Relaxed structures from a DFT study of Re on Nb's site at the 1/2⟨111⟩ edge dislocation in Nb (Im-3m)

They can include metastable forms and reference structures, such as a clean host or a free molecule. Learned potentials proposed many of the starting structures, and made any amorphous part.

The defect in the dipole's cell (Nb413Re), relaxed in PBEsol with the first 233 atoms held:
414
Lattice="32.6508 0 0 0.5205 27.8185 -2.6723 0 0 8.0168" pbc="T T T"
Nb 3.41 17.716 -1.375
Nb 6.192 17.789 -1.361
Nb 11.879 22.409 -1.353
Nb 14.924 26.809 -1.356
Nb 11.954 26.943 -1.353
Nb 9.033 27.004 -1.351
Nb 8.995 17.804 -1.336
Nb 11.789 17.762 -1.32
Nb 3.279 22.367 -1.34
Nb 6.155 22.422 -1.344
Nb 9.017 22.437 -1.348
Nb 32.827 26.71 -1.335
Nb 3.171 26.859 -1.346
Nb 6.121 26.969 -1.348
Nb 3.302 5.685 -0.053
Nb 6.39 5.885 -0.086
Nb 30.233 0.993 -0.014
Nb 0.581 1.146 -0.026
Nb 15.481 1.141 0.003
Nb 3.584 1.307 -0.032
Nb 12.477 1.31 0.004
Nb 6.557 1.438 -0.029
Nb 9.505 1.443 -0.002
Nb 21.5 5.403 -0.008
Nb 24.36 5.384 -0.013
Nb 27.224 5.407 -0.016
Nb 18.624 5.462 0.002
Nb 30.104 5.469 -0.021
Nb 0.351 5.561 -0.037
Nb 15.724 5.557 0.021
Nb 12.765 5.692 0.037
Nb 16.091 10.279 -0.03
Nb 32.67 10.267 0.012
Nb 2.693 10.448 0
Nb 13.425 10.468 -0.014
Nb 5.356 10.669 -0.003
Nb 10.761 10.688 -0.009
Nb 8.059 10.792 -0.005
Nb 2.559 15.285 -0.034
Nb 5.293 15.411 -0.029
Nb 10.831 15.423 0.014
Nb 8.061 15.461 -0.008
Nb 2.405 20.04 -0.023
Nb 5.227 20.105 -0.019
Nb 8.063 20.132 -0.009
Nb 10.899 20.116 -0.001
Nb 2.25 24.59 0.007
Nb 5.172 24.683 -0.001
Nb 8.065 24.728 -0.011
Nb 10.952 24.707 -0.021
Nb 9.659 5.895 0.06
Nb 4.67 8.166 1.25
Nb 7.227 8.385 1.241
Nb 20.5 3.145 1.339
Nb 23.394 3.094 1.328
Nb 26.281 3.11 1.319
Nb 17.57 3.249 1.349
Nb 29.187 3.184 1.31
Nb 32.135 3.3 1.299
Nb 2.482 3.455 1.286
Nb 5.515 3.633 1.29
Nb 8.533 3.694 1.328
Nb 20.587 7.726 1.312
Nb 23.418 7.691 1.316
Nb 26.255 7.699 1.328
Nb 29.085 7.746 1.334
Nb 17.778 7.8 1.318
Nb 31.895 7.833 1.331
Nb 15.009 7.916 1.344
Nb 2.006 7.959 1.305
Nb 1.711 12.812 1.332
Nb 4.395 12.996 1.317
Nb 12.624 12.958 1.338
Nb 7.131 13.103 1.322
Nb 9.905 13.091 1.343
Nb 4.333 17.747 1.3
Nb 7.125 17.8 1.319
Nb 9.928 17.796 1.343
Nb 4.239 22.39 1.33
Nb 7.11 22.431 1.327
Nb 9.97 22.432 1.323
Nb 1.178 26.762 1.334
Nb 4.16 26.903 1.324
Nb 12.938 26.906 1.319
Nb 7.095 26.991 1.324
Nb 10.002 26.994 1.32
Nb 14.587 3.4 1.363
Nb 11.556 3.588 1.361
Nb 12.324 8.103 1.392
Nb 9.76 8.363 1.449
Nb 1.583 1.199 2.643
Nb 4.579 1.356 2.639
Nb 7.54 1.46 2.65
Nb 31.067 5.497 2.647
Nb 1.327 5.598 2.631
Nb 4.307 5.744 2.611
Nb 7.445 5.911 2.619
Nb 3.465 15.334 2.638
Nb 6.213 15.436 2.649
Nb 3.344 20.066 2.65
Nb 11.918 24.685 2.648
Nb 31.23 1.042 2.654
Nb 16.484 1.085 2.673
Nb 13.477 1.254 2.675
Nb 10.491 1.409 2.674
Nb 19.585 5.438 2.669
Nb 22.454 5.392 2.662
Nb 25.314 5.388 2.658
Nb 28.182 5.424 2.655
Nb 16.697 5.521 2.687
Nb 13.761 5.641 2.702
Nb 10.708 5.841 2.738
Nb 30.86 10.171 2.688
Nb 0.913 10.322 2.68
Nb 14.311 10.4 2.653
Nb 3.578 10.52 2.668
Nb 11.655 10.622 2.663
Nb 6.257 10.727 2.669
Nb 8.96 10.781 2.669
Nb 11.748 15.392 2.689
Nb 8.987 15.458 2.673
Nb 6.172 20.118 2.656
Nb 9.008 20.131 2.667
Nb 11.842 20.102 2.672
Nb 3.228 24.626 2.676
Nb 6.139 24.705 2.668
Nb 9.026 24.729 2.659
Nb 5.519 8.267 3.889
Nb 21.468 3.121 4.008
Nb 24.356 3.092 3.997
Nb 27.246 3.13 3.988
Nb 18.552 3.208 4.018
Nb 30.165 3.218 3.98
Nb 0.478 3.348 3.967
Nb 15.587 3.345 4.031
Nb 3.492 3.516 3.958
Nb 12.568 3.525 4.036
Nb 6.523 3.672 3.973
Nb 9.539 3.677 4.014
Nb 21.529 7.71 3.985
Nb 24.364 7.689 3.992
Nb 27.2 7.711 4.003
Nb 18.711 7.77 3.987
Nb 30.025 7.771 4.008
Nb 0.172 7.871 3.996
Nb 15.926 7.873 4.006
Nb 2.905 8.016 3.965
Nb 13.208 8.029 4.043
Nb 8.07 8.384 3.988
Nb 2.602 12.876 4
Nb 13.518 12.897 4.004
Nb 5.299 13.046 3.986
Nb 8.057 13.111 4.001
Nb 10.819 13.059 4.019
Nb 2.492 17.678 3.969
Nb 5.261 17.772 3.977
Nb 8.06 17.805 4
Nb 10.86 17.782 4.021
Nb 2.317 22.342 4.008
Nb 5.198 22.408 4.001
Nb 8.063 22.436 3.999
Nb 10.923 22.423 3.994
Nb 2.176 26.812 4.002
Nb 5.144 26.94 3.997
Nb 13.928 26.86 3.991
Nb 8.065 27.003 3.995
Nb 10.976 26.972 3.992
Nb 10.613 8.295 4.126
Nb 32.231 1.093 5.322
Nb 14.479 1.197 5.348
Nb 2.585 1.254 5.315
Nb 5.571 1.402 5.312
Nb 11.483 1.362 5.349
Nb 8.523 1.462 5.334
Nb 20.543 5.418 5.339
Nb 23.407 5.386 5.333
Nb 26.268 5.395 5.329
Nb 29.142 5.445 5.326
Nb 32.032 5.528 5.313
Nb 2.31 5.639 5.299
Nb 5.342 5.82 5.266
Nb 15.199 10.337 5.321
Nb 1.804 10.383 5.349
Nb 12.541 10.544 5.335
Nb 4.464 10.599 5.34
Nb 9.86 10.743 5.339
Nb 7.158 10.771 5.339
Nb 1.658 15.23 5.313
Nb 4.376 15.377 5.312
Nb 7.136 15.454 5.328
Nb 4.285 20.088 5.324
Nb 7.117 20.128 5.332
Nb 9.954 20.126 5.343
Nb 4.203 24.656 5.346
Nb 7.102 24.72 5.337
Nb 9.988 24.722 5.328
Nb 12.888 24.658 5.317
Nb 17.661 5.49 5.352
Nb 14.746 5.596 5.37
Nb 11.752 5.76 5.393
Nb 8.58 5.912 5.356
Nb 31.768 10.217 5.36
Nb 9.91 15.445 5.353
Nb 12.66 15.353 5.362
Nb 1.266 24.55 5.356
Nb 31.147 3.257 6.648
Nb 1.477 3.4 6.634
Nb 4.504 3.579 6.631
Nb 3.794 8.084 6.621
Nb 6.368 8.347 6.551
Nb 22.432 3.104 6.676
Nb 25.318 3.097 6.667
Nb 19.529 3.174 6.687
Nb 28.215 3.155 6.657
Nb 16.581 3.294 6.699
Nb 13.58 3.459 6.709
Nb 10.547 3.64 6.699
Nb 7.53 3.692 6.659
Nb 19.647 7.746 6.658
Nb 22.473 7.699 6.658
Nb 25.31 7.691 6.669
Nb 28.143 7.726 6.677
Nb 16.848 7.834 6.669
Nb 30.961 7.8 6.679
Nb 1.093 7.912 6.66
Nb 14.101 7.968 6.701
Nb 8.903 8.386 6.742
Nb 0.82 12.751 6.68
Nb 3.497 12.938 6.667
Nb 11.725 13.014 6.689
Nb 6.211 13.083 6.66
Nb 8.982 13.107 6.681
Nb 11.458 8.194 6.768
Nb 23.748 21.812 -1.468
Nb 25.296 17.048 -1.359
Nb 22.587 17.123 -1.362
Nb 27.983 17.206 -1.362
Nb 30.642 17.417 -1.366
Nb 0.675 17.586 -1.376
Nb 20.636 22.09 -1.397
Nb 17.661 22.238 -1.381
Nb 14.757 22.344 -1.363
Nb 23.885 26.347 -1.354
Nb 20.933 26.469 -1.361
Nb 17.932 26.643 -1.363
Nb 19.906 17.319 -1.34
Nb 17.246 17.512 -1.329
Nb 14.546 17.658 -1.319
Nb 27.07 21.972 -1.291
Nb 30.111 22.167 -1.311
Nb 33.04 22.283 -1.328
Nb 26.83 26.395 -1.33
Nb 29.817 26.548 -1.329
Nb 21.851 19.57 -0.126
Nb 24.35 0.811 -0.009
Nb 21.441 0.853 -0.004
Nb 27.267 0.868 -0.012
Nb 18.485 0.976 -0.004
Nb 21.574 10.049 -0.038
Nb 24.37 10.018 -0.018
Nb 27.17 10.043 0.005
Nb 18.807 10.14 -0.041
Nb 29.944 10.129 0.015
Nb 24.38 14.717 -0.013
Nb 21.626 14.79 -0.029
Nb 27.14 14.765 -0.001
Nb 29.84 14.924 -0.014
Nb 18.931 14.954 -0.012
Nb 16.257 15.138 0.003
Nb 32.516 15.11 -0.026
Nb 13.567 15.306 0.016
Nb 24.39 19.399 -0.046
Nb 19.24 19.822 -0.045
Nb 29.543 19.782 0.018
Nb 32.266 19.936 -0.013
Nb 16.506 19.965 -0.011
Nb 13.718 20.061 0
Nb 22.868 24.13 -0.041
Nb 25.875 24.126 -0.007
Nb 19.841 24.314 -0.048
Nb 28.911 24.279 0.025
Nb 16.826 24.493 -0.044
Nb 31.932 24.458 0.02
Nb 13.863 24.627 -0.031
Nb 26.937 19.531 0.083
Nb 20.69 12.446 1.296
Nb 23.449 12.378 1.311
Nb 26.223 12.38 1.334
Nb 28.974 12.472 1.345
Nb 17.978 12.591 1.304
Nb 31.683 12.629 1.341
Nb 15.3 12.77 1.319
Nb 23.484 17.06 1.327
Nb 26.187 17.095 1.315
Nb 20.793 17.24 1.331
Nb 28.868 17.278 1.315
Nb 18.137 17.45 1.34
Nb 31.533 17.478 1.302
Nb 1.579 17.633 1.296
Nb 24.904 21.895 1.307
Nb 21.693 21.995 1.263
Nb 18.653 22.194 1.293
Nb 1.354 22.314 1.339
Nb 15.72 22.312 1.304
Nb 12.836 22.392 1.317
Nb 24.866 26.347 1.325
Nb 21.921 26.42 1.31
Nb 27.826 26.446 1.344
Nb 18.932 26.586 1.309
Nb 30.821 26.604 1.341
Nb 15.925 26.756 1.313
Nb 15.454 17.613 1.352
Nb 12.713 17.734 1.354
Nb 28.094 22.046 1.368
Nb 31.092 22.21 1.352
Nb 22.504 10.033 2.64
Nb 19.725 10.102 2.631
Nb 16.99 10.229 2.638
Nb 22.536 14.75 2.643
Nb 0.76 15.171 2.643
Nb 22.703 19.456 2.59
Nb 20.132 19.753 2.62
Nb 23.877 24.115 2.644
Nb 20.853 24.244 2.624
Nb 17.822 24.439 2.623
Nb 14.843 24.589 2.637
Nb 22.414 0.83 2.666
Nb 25.318 0.818 2.661
Nb 19.476 0.929 2.666
Nb 28.249 0.903 2.659
Nb 25.304 10.022 2.663
Nb 28.099 10.066 2.683
Nb 25.304 14.727 2.664
Nb 28.043 14.814 2.667
Nb 19.819 14.891 2.65
Nb 30.732 14.988 2.654
Nb 17.147 15.076 2.671
Nb 14.468 15.254 2.685
Nb 25.227 19.466 2.736
Nb 27.794 19.626 2.74
Nb 30.441 19.845 2.677
Nb 17.427 19.923 2.654
Nb 0.539 19.975 2.653
Nb 14.651 20.034 2.67
Nb 26.889 24.167 2.681
Nb 29.922 24.346 2.696
Nb 32.925 24.507 2.687
Nb 22.771 21.889 3.922
Nb 21.607 12.415 3.971
Nb 24.373 12.369 3.991
Nb 27.141 12.407 4.011
Nb 18.878 12.538 3.973
Nb 29.88 12.521 4.018
Nb 16.191 12.71 3.987
Nb 32.577 12.69 4.01
Nb 24.378 17.071 4.009
Nb 21.671 17.152 4.003
Nb 27.085 17.152 3.983
Nb 19.02 17.389 4.011
Nb 29.755 17.355 3.984
Nb 32.426 17.534 3.971
Nb 16.352 17.564 4.02
Nb 13.63 17.699 4.026
Nb 26.056 21.948 4.035
Nb 19.64 22.142 3.955
Nb 29.117 22.116 4.037
Nb 16.684 22.278 3.967
Nb 32.067 22.251 4.02
Nb 13.794 22.37 3.985
Nb 22.909 26.376 3.983
Nb 25.85 26.368 4.008
Nb 19.937 26.524 3.983
Nb 28.821 26.498 4.017
Nb 16.93 26.698 3.984
Nb 31.824 26.659 4.012
Nb 23.384 0.817 5.338
Nb 26.29 0.839 5.333
Nb 20.462 0.886 5.34
Nb 29.237 0.945 5.332
Nb 17.486 1.029 5.343
Nb 23.437 10.024 5.319
Nb 26.238 10.03 5.343
Nb 20.647 10.073 5.304
Nb 17.894 10.182 5.307
Nb 23.454 14.728 5.322
Nb 26.223 14.743 5.34
Nb 20.718 14.836 5.318
Nb 28.943 14.869 5.334
Nb 18.038 15.018 5.339
Nb 31.623 15.05 5.321
Re 23.549 19.344 5.265
Nb 21.042 19.673 5.271
Nb 18.338 19.881 5.313
Nb 31.344 19.895 5.341
Nb 1.469 20.01 5.322
Nb 15.582 20.003 5.34
Nb 12.782 20.083 5.344
Nb 24.872 24.106 5.329
Nb 21.868 24.173 5.294
Nb 18.828 24.379 5.293
Nb 15.829 24.545 5.305
Nb 29.024 10.095 5.358
Nb 15.364 15.197 5.353
Nb 26.049 19.486 5.422
Nb 28.659 19.718 5.383
Nb 27.899 24.22 5.367
Nb 30.931 24.406 5.369
Nb 22.526 12.391 6.649
Nb 19.784 12.493 6.642
Nb 25.297 12.37 6.672
Nb 28.059 12.433 6.687
Nb 17.084 12.65 6.654
Nb 30.784 12.572 6.688
Nb 14.411 12.834 6.67

The defect in the dipole's cell (Nb413Re), relaxed in PBEsol with the first 233 atoms held:
414
Lattice="32.6508 0 0 0.5205 27.8185 -2.6723 0 0 8.0168" pbc="T T T"
Nb 3.41 17.716 -1.375
Nb 6.192 17.789 -1.361
Nb 11.879 22.409 -1.353
Nb 14.924 26.809 -1.356
Nb 11.954 26.943 -1.353
Nb 9.033 27.004 -1.351
Nb 14.547 17.658 -1.321
Nb 8.995 17.804 -1.336
Nb 11.789 17.762 -1.32
Nb 6.155 22.422 -1.344
Nb 9.017 22.437 -1.348
Nb 3.171 26.859 -1.346
Nb 6.121 26.969 -1.348
Nb 3.302 5.685 -0.053
Nb 6.39 5.885 -0.086
Nb 15.481 1.141 0.003
Nb 3.584 1.307 -0.032
Nb 12.477 1.31 0.004
Nb 6.557 1.438 -0.029
Nb 9.505 1.443 -0.002
Nb 21.5 5.403 -0.008
Nb 27.224 5.407 -0.016
Nb 18.624 5.462 0.002
Nb 30.104 5.469 -0.021
Nb 0.351 5.561 -0.037
Nb 15.724 5.557 0.021
Nb 12.765 5.692 0.037
Nb 21.573 10.046 -0.038
Nb 24.371 10.016 -0.019
Nb 27.172 10.042 0.006
Nb 18.805 10.137 -0.041
Nb 29.946 10.129 0.016
Nb 16.091 10.279 -0.03
Nb 32.67 10.267 0.012
Nb 2.693 10.448 0
Nb 13.425 10.468 -0.014
Nb 5.356 10.669 -0.003
Nb 10.761 10.688 -0.009
Nb 8.059 10.792 -0.005
Nb 2.559 15.285 -0.034
Nb 13.566 15.306 0.016
Nb 5.293 15.411 -0.029
Nb 10.831 15.423 0.014
Nb 8.061 15.461 -0.008
Nb 5.227 20.105 -0.019
Nb 8.063 20.132 -0.009
Nb 10.899 20.116 -0.001
Nb 13.72 20.061 -0.001
Nb 13.863 24.626 -0.031
Nb 5.172 24.683 -0.001
Nb 8.065 24.728 -0.011
Nb 10.952 24.707 -0.021
Nb 9.659 5.895 0.06
Nb 4.67 8.166 1.25
Nb 7.227 8.385 1.241
Nb 17.57 3.249 1.349
Nb 32.135 3.3 1.299
Nb 2.482 3.455 1.286
Nb 5.515 3.633 1.29
Nb 8.533 3.694 1.328
Nb 20.587 7.726 1.312
Nb 23.418 7.691 1.316
Nb 26.255 7.699 1.328
Nb 29.085 7.746 1.334
Nb 17.778 7.8 1.318
Nb 31.895 7.833 1.331
Nb 15.009 7.916 1.344
Nb 2.006 7.959 1.305
Nb 17.977 12.588 1.302
Nb 31.684 12.628 1.341
Nb 1.711 12.812 1.332
Nb 15.299 12.77 1.318
Nb 4.395 12.996 1.317
Nb 12.624 12.958 1.338
Nb 7.131 13.103 1.322
Nb 9.905 13.091 1.343
Nb 4.333 17.747 1.3
Nb 7.125 17.8 1.319
Nb 9.928 17.796 1.343
Nb 4.239 22.39 1.33
Nb 7.11 22.431 1.327
Nb 9.97 22.432 1.323
Nb 12.837 22.391 1.317
Nb 4.16 26.903 1.324
Nb 12.938 26.906 1.319
Nb 7.095 26.991 1.324
Nb 10.002 26.994 1.32
Nb 14.587 3.4 1.363
Nb 11.556 3.588 1.361
Nb 12.324 8.103 1.392
Nb 9.76 8.363 1.449
Nb 12.713 17.734 1.354
Nb 1.583 1.199 2.643
Nb 4.579 1.356 2.639
Nb 7.54 1.46 2.65
Nb 31.067 5.497 2.647
Nb 1.327 5.598 2.631
Nb 4.307 5.744 2.611
Nb 7.445 5.911 2.619
Nb 22.504 10.029 2.639
Nb 19.723 10.1 2.63
Nb 16.988 10.227 2.637
Nb 3.465 15.334 2.638
Nb 6.213 15.436 2.649
Nb 11.918 24.685 2.648
Nb 13.477 1.254 2.675
Nb 10.491 1.409 2.674
Nb 19.585 5.438 2.669
Nb 22.454 5.392 2.662
Nb 28.182 5.424 2.655
Nb 16.697 5.521 2.687
Nb 13.761 5.641 2.702
Nb 10.708 5.841 2.738
Nb 25.306 10.019 2.662
Nb 28.101 10.064 2.683
Nb 30.86 10.171 2.688
Nb 0.913 10.322 2.68
Nb 14.311 10.4 2.653
Nb 3.578 10.52 2.668
Nb 11.655 10.622 2.663
Nb 6.257 10.727 2.669
Nb 8.96 10.781 2.669
Nb 14.467 15.253 2.684
Nb 11.748 15.392 2.689
Nb 8.987 15.458 2.673
Nb 6.172 20.118 2.656
Nb 9.008 20.131 2.667
Nb 11.842 20.102 2.672
Nb 6.139 24.705 2.668
Nb 9.026 24.729 2.659
Nb 5.519 8.267 3.889
Nb 0.478 3.348 3.967
Nb 15.587 3.345 4.031
Nb 3.492 3.516 3.958
Nb 12.568 3.525 4.036
Nb 6.523 3.672 3.973
Nb 9.539 3.677 4.014
Nb 21.529 7.71 3.985
Nb 24.364 7.689 3.992
Nb 27.2 7.711 4.003
Nb 18.711 7.77 3.987
Nb 30.025 7.771 4.008
Nb 0.172 7.871 3.996
Nb 15.926 7.873 4.006
Nb 2.905 8.016 3.965
Nb 13.208 8.029 4.043
Nb 8.07 8.384 3.988
Nb 18.876 12.534 3.97
Nb 16.19 12.708 3.986
Nb 32.579 12.689 4.011
Nb 2.602 12.876 4
Nb 13.518 12.897 4.004
Nb 5.299 13.046 3.986
Nb 8.057 13.111 4.001
Nb 10.819 13.059 4.019
Nb 13.632 17.699 4.026
Nb 5.261 17.772 3.977
Nb 8.06 17.805 4
Nb 10.86 17.782 4.021
Nb 5.198 22.408 4.001
Nb 8.063 22.436 3.999
Nb 10.923 22.423 3.994
Nb 13.797 22.369 3.985
Nb 5.144 26.94 3.997
Nb 13.928 26.86 3.991
Nb 8.065 27.003 3.995
Nb 10.976 26.972 3.992
Nb 10.613 8.295 4.126
Nb 14.479 1.197 5.348
Nb 2.585 1.254 5.315
Nb 5.571 1.402 5.312
Nb 11.483 1.362 5.349
Nb 8.523 1.462 5.334
Nb 20.543 5.418 5.339
Nb 26.268 5.395 5.329
Nb 29.142 5.445 5.326
Nb 32.032 5.528 5.313
Nb 2.31 5.639 5.299
Nb 5.342 5.82 5.266
Nb 23.437 10.02 5.318
Nb 26.24 10.027 5.343
Nb 20.645 10.069 5.304
Nb 17.893 10.18 5.306
Nb 15.199 10.337 5.321
Nb 1.804 10.383 5.349
Nb 12.541 10.544 5.335
Nb 4.464 10.599 5.34
Nb 9.86 10.743 5.339
Nb 7.158 10.771 5.339
Nb 4.376 15.377 5.312
Nb 7.136 15.454 5.328
Nb 4.285 20.088 5.324
Nb 7.117 20.128 5.332
Nb 9.954 20.126 5.343
Nb 12.782 20.083 5.344
Nb 4.203 24.656 5.346
Nb 7.102 24.72 5.337
Nb 9.988 24.722 5.328
Nb 12.888 24.658 5.317
Nb 17.661 5.49 5.352
Nb 14.746 5.596 5.37
Nb 11.752 5.76 5.393
Nb 8.58 5.912 5.356
Nb 29.026 10.093 5.359
Nb 31.768 10.217 5.36
Nb 15.363 15.196 5.351
Nb 9.91 15.445 5.353
Nb 12.66 15.353 5.362
Nb 1.477 3.4 6.634
Nb 4.504 3.579 6.631
Nb 3.794 8.084 6.621
Nb 6.368 8.347 6.551
Nb 16.581 3.294 6.699
Nb 13.58 3.459 6.709
Nb 10.547 3.64 6.699
Nb 7.53 3.692 6.659
Nb 19.647 7.746 6.658
Nb 22.473 7.699 6.658
Nb 25.31 7.691 6.669
Nb 28.143 7.726 6.677
Nb 16.848 7.834 6.669
Nb 30.961 7.8 6.679
Nb 1.093 7.912 6.66
Nb 14.101 7.968 6.701
Nb 8.903 8.386 6.742
Nb 17.082 12.647 6.652
Nb 0.82 12.751 6.68
Nb 14.409 12.833 6.669
Nb 3.497 12.938 6.667
Nb 11.725 13.014 6.689
Nb 6.211 13.083 6.66
Nb 8.982 13.107 6.681
Nb 11.458 8.194 6.768
Nb 22.562 17.051 -1.355
Nb 25.261 17.099 -1.36
Nb 27.938 17.261 -1.361
Nb 30.605 17.436 -1.364
Nb 0.655 17.588 -1.372
Nb 20.769 22.024 -1.407
Nb 17.707 22.242 -1.381
Nb 14.764 22.351 -1.367
Nb 20.954 26.44 -1.352
Nb 17.948 26.625 -1.357
Nb 19.873 17.259 -1.347
Nb 17.224 17.495 -1.334
Nb 24.067 21.916 -1.266
Nb 27.151 22.037 -1.292
Nb 30.128 22.172 -1.304
Nb 33.042 22.271 -1.328
Nb 3.28 22.361 -1.341
Nb 23.907 26.354 -1.322
Nb 26.856 26.44 -1.317
Nb 29.843 26.574 -1.317
Nb 32.841 26.717 -1.333
Nb 21.75 19.475 -0.133
Nb 19.195 19.79 -0.065
Nb 21.436 0.845 0.011
Nb 24.343 0.819 0.003
Nb 27.271 0.889 0
Nb 18.487 0.96 0.005
Nb 30.242 1.005 -0.009
Nb 0.587 1.15 -0.025
Nb 24.357 5.385 -0.015
Nb 24.398 14.721 -0.016
Nb 21.628 14.757 -0.035
Nb 27.132 14.799 -0.015
Nb 18.916 14.928 -0.024
Nb 29.819 14.947 -0.021
Nb 16.245 15.128 0
Nb 32.502 15.119 -0.027
Nb 29.491 19.808 0.02
Nb 32.246 19.931 -0.012
Nb 2.4 20.031 -0.021
Nb 16.5 19.973 -0.021
Nb 22.938 24.126 -0.008
Nb 19.903 24.271 -0.042
Nb 28.957 24.315 0.038
Nb 16.853 24.482 -0.045
Nb 31.952 24.462 0.023
Nb 2.255 24.587 0.006
Nb 24.275 19.483 0.071
Nb 26.83 19.639 0.073
Nb 25.94 24.132 0.058
Nb 21.892 21.926 1.248
Nb 20.497 3.135 1.344
Nb 23.386 3.094 1.332
Nb 26.275 3.117 1.322
Nb 29.188 3.191 1.315
Nb 20.697 12.435 1.293
Nb 23.462 12.367 1.31
Nb 26.231 12.388 1.329
Nb 28.973 12.483 1.34
Nb 23.463 17.044 1.315
Nb 20.762 17.17 1.328
Nb 26.156 17.151 1.31
Nb 28.82 17.324 1.31
Nb 18.107 17.427 1.333
Nb 31.499 17.489 1.304
Nb 1.567 17.632 1.297
Nb 15.441 17.612 1.348
Nb 18.704 22.187 1.283
Nb 1.358 22.304 1.339
Nb 15.733 22.322 1.298
Nb 21.945 26.382 1.333
Nb 18.96 26.555 1.317
Nb 30.84 26.62 1.35
Nb 15.94 26.745 1.315
Nb 1.187 26.765 1.333
Re 25.153 21.981 1.369
Nb 28.121 22.087 1.386
Nb 31.109 22.206 1.36
Nb 24.885 26.372 1.359
Nb 27.845 26.475 1.356
Nb 22.551 14.731 2.643
Nb 19.812 14.86 2.64
Nb 30.715 15.001 2.649
Nb 0.748 15.177 2.642
Nb 22.597 19.403 2.595
Nb 20.07 19.698 2.578
Nb 17.412 19.924 2.64
Nb 23.971 24.062 2.646
Nb 20.923 24.2 2.631
Nb 17.864 24.417 2.625
Nb 14.856 24.584 2.637
Nb 22.408 0.819 2.681
Nb 25.317 0.833 2.671
Nb 19.476 0.911 2.68
Nb 28.257 0.921 2.671
Nb 16.491 1.073 2.677
Nb 31.237 1.05 2.659
Nb 25.311 5.388 2.657
Nb 25.315 14.732 2.66
Nb 28.032 14.844 2.655
Nb 17.135 15.066 2.665
Nb 25.121 19.534 2.73
Nb 27.716 19.681 2.72
Nb 30.404 19.852 2.678
Nb 0.526 19.965 2.655
Nb 14.65 20.043 2.667
Nb 3.34 20.06 2.651
Nb 26.963 24.22 2.714
Nb 29.965 24.371 2.708
Nb 32.94 24.508 2.689
Nb 3.23 24.623 2.676
Nb 22.901 21.894 3.948
Nb 19.722 22.118 3.942
Nb 21.461 3.112 4.012
Nb 24.347 3.092 4
Nb 27.242 3.136 3.992
Nb 18.553 3.2 4.022
Nb 30.165 3.223 3.984
Nb 21.615 12.401 3.968
Nb 24.386 12.364 3.989
Nb 27.149 12.41 4.006
Nb 29.879 12.527 4.012
Nb 21.665 17.101 4.001
Nb 24.367 17.06 3.987
Nb 27.049 17.197 3.982
Nb 18.989 17.347 4
Nb 29.714 17.38 3.982
Nb 32.401 17.538 3.974
Nb 16.335 17.56 4.015
Nb 2.483 17.676 3.969
Nb 26.111 21.992 4.008
Nb 29.146 22.131 4.04
Nb 32.078 22.24 4.022
Nb 2.319 22.333 4.008
Nb 16.718 22.285 3.965
Nb 22.923 26.36 4.013
Nb 25.862 26.394 4.03
Nb 19.958 26.497 3.99
Nb 28.845 26.53 4.033
Nb 16.944 26.686 3.988
Nb 31.845 26.671 4.018
Nb 2.184 26.814 4.001
Nb 20.912 19.587 5.217
Nb 26.288 0.854 5.346
Nb 17.493 1.013 5.35
Nb 29.248 0.963 5.339
Nb 32.238 1.1 5.325
Nb 23.403 5.385 5.332
Nb 23.476 14.716 5.322
Nb 20.717 14.801 5.307
Nb 26.227 14.76 5.33
Nb 28.929 14.89 5.325
Nb 18.025 14.998 5.33
Nb 31.606 15.061 5.319
Nb 1.648 15.234 5.312
Nb 23.453 19.44 5.339
Nb 18.311 19.866 5.298
Nb 31.321 19.894 5.341
Nb 1.461 19.999 5.325
Nb 15.58 20.012 5.332
Nb 21.935 24.151 5.314
Nb 18.888 24.348 5.298
Nb 15.852 24.538 5.304
Nb 23.373 0.812 5.352
Nb 20.462 0.868 5.355
Nb 25.989 19.544 5.426
Nb 28.598 19.752 5.377
Nb 24.938 24.128 5.361
Nb 27.949 24.263 5.385
Nb 30.956 24.418 5.374
Nb 1.273 24.548 5.355
Nb 22.538 12.379 6.647
Nb 19.784 12.477 6.638
Nb 22.423 3.099 6.68
Nb 25.308 3.102 6.668
Nb 19.525 3.166 6.692
Nb 28.212 3.16 6.662
Nb 31.149 3.262 6.651
Nb 25.311 12.371 6.669
Nb 28.063 12.443 6.682
Nb 30.78 12.579 6.684
